orthorhombic CdSbP in I2₁2₁2₁ | DFT (LDA) | atomic volume: 25 Å³ per atom